Computed values

We ran r²SCAN+rVV10 on the band of the O-H stretch of weakly hydrogen-bonded OH bonded to Si (the highest in wavenumber of 3 such; one mode per cell) at the reacting site after the step Hf-O-H* + TiCl4 → Hf-O-TiCl3* + HCl (earlier: HfCl4 binds at O-H and loses Cl as HCl, then H2O replaces the grafted group's Cl with OH, releasing HCl (three times)) on (101)-oriented alpha-cristobalite SiO2 with 4.9 Q3 Si-OH surface sites per nm² (simulation cell of 1.6 nm²) (remark: such values missed their lab check in r2SCAN+rVV10; the product may have lower forms) and found that its harmonic vibrational wavenumber ν̃ is 3779 cm⁻¹ and its harmonic wavenumber after deuteration (H → D) is 2753 cm⁻¹.